DFT results

Crystal	Symmetry	Theory	450 nm reflectance [%]	550 nm reflectance [%]	633 nm reflectance [%]	650 nm reflectance [%]
tetragonal GaPt4Y2Zn3	P-4m2, no. 115	DFT (r2SCAN)	43	58	65	65